Calculated properties

Formula & Symmetry & expt. & Functional & Remark & Formation energy [eV/atom] \\
\hline
CdIn2SnO6 & R-3 & - & PBEsol+D3 & - & -1.53 \\
Ca1 Cu2 Ga4 Y1 & Amm2, No. 38 & - & PET-OMat-S (machine-learned potential) & - & -0.44 \\
Ca4 P1 Sn1 & P4/mmm, No. 123 & - & GGA-PBEsol & - & -0.77 \\
α-CaH$_{2}$ & - & formation enthalpy = -188.7 kJ/mol (orthorhombic, 298 K) & r2SCAN meta-GGA & - & -0.67 \\
Ga2 Mo1 V1 Zr2 & P-4m2, No. 115 & - & r2SCAN meta-GGA & - & -0.48 \\
Hg1 P1 Sb1 & P3m1, No. 156 & - & DFT-LDA & - & 0.09 \\
LaSc2In2N5 & Imm2 & - & rev-vdW-DF2 & doubtful: it includes the strain energy of another functional's geometry & -1.00 \\
Bi2 K2 Pb1 Sn1 & P3m1, No. 156 & - & PBEsol+D3(BJ) & - & -0.26 \\